PW91 gives Zr3O (R-3c) a DOS at the Fermi level of 0.400 states/eV per atom. DFT-PBEsol predicts that Cs₂ZrF₄Br₂ (P4/mmm, no. 123) (-1% uniaxial strain along [001]) has a DOS at the Fermi level of 0.393 states/eV per atom, an E(ε) − E(0) of 0.183 meV/atom and a stress along the uniaxial loading direction (positive for tension) of -0.193 GPa. AM05 predicts that cubic perovskite SrNbO₃ (remark: doubtful: the k-mesh, or the interpolation on it, may be too coarse) has a DOS at the Fermi level of 0.251 states/eV per atom. DFT (LDA) gives CdGeN₂ (cadmium germanium nitride) (P3m1, no. 156) a DOS at the Fermi level of 0.125 states/eV per atom.